DFT results

When the Al$_{\mathrm{Si}}$–F$_{\mathrm{O}}$ pair in low quartz (SiO$_2$) (charge -1, spin 1/2, about C1 symmetry, nucleus: O with 2 Si at 1.60 to 1.65 Å, 1.65 Å from the atom with the most spin) is calculated with hybrid DFT (HSE06) (remark: this charge is never the stable one), the N$_p$↑ − N$_p$↓ in the atom's PAW sphere is 0.014 electrons. When Ti adatoms on the Al-terminated (110) surface of γ-TiAl (1.37 nm² cell) is calculated with RPBE//rev-vdW-DF2 (remark: not checked against measurements; lies above a mixture of thinner and denser layers in rev-vdW-DF2), the E$_f$ per adsorbate at 4.4 nm⁻² (average, referenced to bulk Ti) is 0.26 eV, the E$_f$ per adsorbate at 11.7 nm⁻² (average, referenced to bulk Ti) is 0.16 eV, the E$_f$ per adsorbate at 13.1 nm⁻² (average, referenced to bulk Ti) is 0.14 eV and the E$_f$ per adsorbate at 16.1 nm⁻² (average, referenced to bulk Ti) is 0.10 eV. When a surface Ta atom (bonded to 5 N, and to Cl of the adsorbate; 0.6 Å below the adsorbate-free surface's top heavy atom; one of 4 alike) beside intact adsorbed HfCl4 on clean c-TaN(100) with a distorted structure (coverage 0.65 per nm²) is calculated with RPBE ΔSCF on r²SCAN+rVV10 geometries (remark: its lab check passed, but had no case like this; the thin slab distorts; the surface is metastable, as it has a lower form; the slab is probably too thin, so it may be 0.4 eV off; its calibration, in a metal, may not carry over), the BE(Ta 4f7/2) relative to the Fermi edge with single-line experimental calibration is 23.70 eV. We ran hybrid DFT (HSE06) on interstitial C next to interstitial N in 4H-SiC in P63mc (4H polytype, charge 0, spin 1/2, about C1 symmetry, nucleus: Si with 4 C at 1.85 to 1.91 Å, 2.44 Å from the atom with the most spin, mean of 2 alike) (remark: this charge is never the stable one; the isotropic part lacks core polarization) and found that its Si-29 contact hyperfine constant is -44.7 MHz and its anisotropic part b of the silicon-29 hyperfine interaction (where A∥ = a + 2b) is -3.75 MHz. When the inclusion of four hexagonally stacked layers on (111) in AlSb in F-43m (both faces together) is calculated with PBEsol on r²SCAN geometries (remark: not checked against measurements), the planar fault energy is 47.5 mJ/m². When outward diffusion of N at the Si-terminated MnP-type RhSi(011) surface (axes b < a < c, 1.3 N atoms/nm², from its most stable site 2.15 to 4.3 Å deep to that up to 2.15 Å deep) is calculated with r²SCAN+rVV10 + harmonic transition-state theory on rescaled rev-vdW-DF2 geometries and vibrations (remark: not checked against measurements; a whole plane shifted sideways, so it may depend on the slab's size), the decadic logarithm of the 200 °C rate coefficient in s⁻¹ is 0.1, the decadic logarithm of the 300 °C rate coefficient in s⁻¹ is 2.4 and the decadic logarithm of the 400 °C rate coefficient in s⁻¹ is 4.0. When the gas-phase reaction [Pb(OtBu)2]2 → 2 Pb(OtBu)2 is calculated with a collision-limit estimate on ωB97M-V//PBE0-D3(BJ) (remark: not checked against measurements), the common logarithm of an upper bound on the high-pressure-limit rate constant in s⁻¹ at 200 °C is -0.1, the common logarithm of an upper bound on the high-pressure-limit rate constant in s⁻¹ at 300 °C is 3.6 and the common logarithm of an upper bound on the high-pressure-limit rate constant in s⁻¹ at 400 °C is 6.1. We ran hybrid DFT (HSE06) on interstitial C next to interstitial O in diamond cubic Si in Fd-3m (charge +1, spin 1/2, about Cs symmetry, nucleus: Si with 1 O at 1.77 Å, 1 C at 1.82 Å and 3 Si at 2.32 to 2.59 Å, 1.82 Å from the atom with the most spin, mean of 2 alike) (remark: sensitive to the k-mesh) and found that its integrated spin magnetization in the atom's Voronoi volume is 0.013 electrons, its net s-electron spin within the atom's projector augmented-wave sphere is -0.004 electrons, its N$_p$↑ − N$_p$↓ in the atom's PAW sphere is -0.011 electrons and its N$_d$↑ − N$_d$↓ in the atom's PAW sphere is 0.015 electrons. We ran DFT (LDA) on P21/c Hf$_{0.5}$Zr$_{0.5}$O$_2$ with 9.38% of the cations replaced by Ce (stress-free, one quasi-random Zr15Hf14Ce3O64 cell) and found that its shortest axis of the pseudocubic unit cell is 5.116 Å, its intermediate edge length of the pseudocubic cell is 5.190 Å and its longest cell edge in the pseudocubic setting is 5.266 Å. When molecular O$_2$ at an interstitial site in a-In-Zn-O (In:Zn atomic ratio 5:1) (at a site beside a void where it rests at charge 0 as a triplet O2 molecule, with O bonded to no metal, and O bonded to no metal, Fermi level at the conduction band minimum, against O2 gas) is calculated with DFT (r2SCAN) (remark: a learned potential made the glass; not checked against measurements, and a related check on crystals missed; without dispersion; one site in one model; in a larger cell the conduction band may take its electrons; includes a lasting rearrangement of the glass), the ΔE$_f$ (charge -2) is 0.64 eV. When Ga(NMe2)3 adsorbed on hydroxylated β-Ga2O3(010), with 5.8 terminal OH and 5.8 bridging OH per nm² (coverage 0.73 per nm², intact) is calculated with HSE06-D3//r²SCAN+rVV10 (remark: not checked against measurements; counts from the monomer, though the vapour can be largely dimers; at best metastable, as a reacted form is lower in r2SCAN+rVV10), the adsorption energy E$_{ads}$ (negative = exothermic) is -1.87 eV. When ion-pair production in the gas phase (e + WCl$_3$Br$_2$ → WCl$_2$Br$_2$⁺ + Cl⁻ + e) is calculated with B2GP-PLYP-D3(BJ)//ωB97X-D3(BJ) (remark: not checked against measurements), the 0 K thermochemical limit for the reaction is 7.11 eV. When F on O's site in amorphous In-Ga oxide (In:Ga = 2:1) (at an O site originally bonded to Ga at 1.83 Å, In at 2.03 Å, In at 2.11 Å) is calculated with HSE06 (relaxed in HSE06) (remark: a learned potential made the glass; not checked against measurements; one site in one model; the ion has left its site, so it's more like an interstitial near a neutral vacancy), the transition level ε(+1/−1) measured down from the CBM is -0.95 eV. When 2H-WS2 (P63/mmc) with As on 6.25% of the S sites (2.3×10²¹ cm⁻³) (bulk layered crystal, periodic array of neutral dopants, at the undoped r2SCAN+rVV10 lattice, no spin-orbit coupling) is calculated with HSE06 on r²SCAN+rVV10 geometries (remark: this method missed its lab check), the optical hole mass with E$_F$ shifted rigidly in the undoped host bands to give the same hole count is 0.779 mₑ and the unscreened intraband plasma energy ħω_p of the dopant-free host with the Fermi level rigidly shifted to the same hole density is 2.02 eV. When a Zn atom (bonded to 4 O; 3.37 Å from the defect) at interstitial H (charge -1; as H on metal; nearest metals Ga at 1.6 Å, Zn at 2.4 Å, Ga at 3.3 Å, Zn at 3.4 Å and Zn at 3.5 Å) in InGaZnO$_4$ (amorphous, low density, 4.75 g/cm³) is calculated with DFT (r2SCAN) (remark: such values missed their lab check; a learned potential made the glass; usually not the lowest form at this charge), the ⁶⁷Zn NQCC (C_Q) is -24.5 MHz and the EFG asymmetry parameter η is 0.44. We ran r²SCAN+rVV10 on an unsupported (110) nanosheet comprising 6 cationic layers of t-Hf$_{0.5}$Zr$_{0.5}$O$_2$ (P42/nmc) (indexed on a 3.6 × 3.6 × 5.2 Å cell, Hf and Zr in alternate planes, with 1 HCl taken up on each face per 26 Å² cell) (remark: not checked against measurements; it may have no barrier to the lower form; only metastable) and found that its mean nearest-neighbor cation–anion distance in cation layer 1 from the surface (two-face average) is 2.147 Å, its mean nearest-neighbor cation–anion distance in cation layer 2 from the surface (two-face average) is 2.123 Å and its mean nearest-neighbor cation–anion distance in cation layer 3 from the surface (two-face average) is 2.151 Å. When the reaction CH3CHCHC* → CH3CCHC* + H* on Ru(10-11) is calculated with r²SCAN+rVV10//rev-vdW-DF2 (remark: not checked against measurements), the ΔE$_r$ (each adsorbed species calculated separately) is -0.48 eV. We ran r²SCAN+rVV10 on one H2 molecule in HfSiO$_4$ in non-crystalline form (at one cell's bottleneck, in a ring of 3 Hf, 4 Si and 7 O atoms, centred 1.95 Å from the nearest atom of the undisturbed glass, closest contact H to O 2.09 Å, at the transition state) (remark: a learned potential made the glass) and found that its Bader charge q$_{mol}$ of the molecule is -0.01 e, its guest molecule bond length is 0.737 Å, its maximum host-atom displacement is 0.37 Å and its glass-network distortion energy ΔE$_{dist}$ is 0.27 eV. When an H atom (of a hydroxyl; nearest O at 1.004 and 1.58 Å; its O has Ga at 1.88 Å (which has 5 O), Ga at 1.95 Å (6 O)) at interstitial H (charge -1; as a hydroxyl; nearest metals Ga at 2.3 Å, Ga at 2.4 Å, In at 2.6 Å, Ga at 2.8 Å and Ga at 3.0 Å) in a-InGaO (In:Ga = 1:5) is calculated with LAK on r²SCAN geometries (remark: such values missed their lab check, which had only other elements; a learned potential made the glass; metals trap two of the electrons, and in HSE06 such forms are almost never as stable as charge +1), the C_Q (e²qQ/h) of ²H is 0.174 MHz and the EFG asymmetry parameter η is 0.09. We ran r²SCAN+rVV10 on a polar Pca2_1 HfO$_2$(001) slab between the (111) faces of two iridium electrodes shorted together (8 cation planes thick, fcc Ir strained to fit the film, abrupt single-domain model, polarization counted from cubic fluorite, at the interface that the polarization points toward) (remark: not checked against measurements; the electrode is strained by up to 6.4%) and found that its height of the first electrode layer above the film's outermost cations is 2.44 Å, its buckling of the first electrode layer is 0.04 Å, its area-normalized Bader charge of the adjacent half-electrode is -2.12 e/nm², its average net Bader charge of the outermost O in the film is -1.18 e and its maximum height of the film's O atoms above its outermost cation plane is 0.34 Å. We ran r²SCAN-D4//ωB97X-D3(BJ) on gaseous Ni(MeCp)(OH) (name: hydroxo(methylcyclopentadienyl)nickel) (remark: the singlet is spin-contaminated, so the true gap is probably about twice this) and found that its singlet–triplet electronic energy gap (E$_S$ − E$_T$) is 0.38 eV. When Mg on Al's site in rhombohedral LaAlO3 in R-3c (charge -1, atom: O with 1 Al at 1.84 Å, 1 Mg at 2.00 Å and 4 La at 2.46 to 2.88 Å, 2.0 Å from the defect) is calculated with HSE06 ΔSCF on r²SCAN geometries (remark: such values missed their lab check), the O 1s core-electron binding energy shift (ΔCEBE) relative to the pristine lattice is -0.52 eV. We ran ωB97X-D3(BJ) on gaseous Ru(acac)(CO)⁻ (triplet, anion of: (acetylacetonato)(carbonyl)ruthenium) (remark: a ground state's spin is unsure) and found that its shortest distance from the central ruthenium atom to a ligand oxygen atom is 2.161 Å, its maximum centre-to-ligand Ru–O distance is 2.285 Å, its central atom–ligand distance d(Ru–C) is 1.796 Å, its smallest C–Ru–O bond angle is 105 °, its ∠(C–Ru–O)_max is 172 ° and its O-Ru-O bond angle is 83 °. When slip by 1/2[1-11] on (110) in CoAl in Pm-3m (under 2% compressive biaxial strain in the plane) is calculated with RPBE on r²SCAN geometries (remark: not checked against measurements), the γ$_{usf}$ with in-plane atomic positions held fixed and relaxation along the plane normal is 1277 mJ/m² and the generalized stacking fault energy (GSFE) at the end of the slip path, relaxed only normal to the fault plane is 1164 mJ/m².